## Suzuki-phase Na6MgBr8
DD-RSH-CAM with spin-orbit coupling results
theoretical DD-RSH-CAM minimum direct gap minus fundamental gap: 0.00 eV

## Ba2Te7O16 (C2)
PBE0 results
theoretical minimum direct band gap: 4.87 eV
theoretical band gap with SOC: 4.68 eV
ρ: 5.22 g/cm3
E_compound − E_competing phases: 55 meV per atom

## NiO2 (C2/m)
r²SCAN+U+rVV10 results
shear modulus G: 111 GPa
elastic modulus (E): 283 GPa

## cubic Tl4Al3Ge3O12F (P-43n, #218)
r2SCAN results
shear modulus G: 20 GPa
elastic modulus (E): 55 GPa

## CdZnSe2 (P-4m2), temperature: 300, grain: 50
Boltzmann equation in PET-MAD, on a structure that the potential relaxed and DFT didn't results
mean lattice thermal conductivity κ_L at 300 K (BTE, machine learning potential): 7.67 W m⁻¹ K⁻¹
highest principal lattice thermal conductivity at 300 K from the Peierls–Boltzmann equation with a machine-learned force field: 8.02 W m⁻¹ K⁻¹
lattice thermal conductivity along the least conductive direction at 300 K (BTE, machine-learned potential): 6.96 W m⁻¹ K⁻¹
lattice thermal conductivity anisotropy ratio κ_max/κ_min at 300 K (BTE, machine-learned potential): 1.15
average isotopically pure lattice thermal conductivity at 300 K (BTE, machine-learning potential): 7.84 W m⁻¹ K⁻¹
MLIP-BTE average phonon linewidth normalized by frequency at 300 K: 1.72 %

## monoclinic Li2Ni9Si3O16 (Cm, #8)
HSE06 results
theoretical minimum direct band gap: 4.35 eV

## rhombohedral MgNiO2 (R-3m, #166), temperature: 300
r²SCAN+U results
4-phonon to total scattering rate ratio τ_4ph⁻¹/τ_tot⁻¹ for heat-carrying modes (phonon BTE, r2SCAN+U, 300 K): 6.0 %
r2SCAN+U BTE phonon MFP at 50% thermal conductivity accumulation at 300 K: 47.0 nm

## orthorhombic GeOCl2 (Pna21, #33)
HSE06 results
theoretical minimum direct band gap: 5.95 eV
ρ: 2.05 g/cm3
E_compound − E_competing phases: 7 meV per atom